DFT results

hexagonal In1 Se2 V1 (No. 187) was studied in r²SCAN, where its density of states within about 0.2 eV of the Fermi energy equals 0.553 states/eV per atom and its mean magnitude of the group velocity on the Fermi surface equals 3.577 10⁵ m/s.